We ran r²SCAN on the (110) surface of CaSc3Rh8Ga4 (Pm-3m) and found that its surface energy per unit area is 1.6 J/m².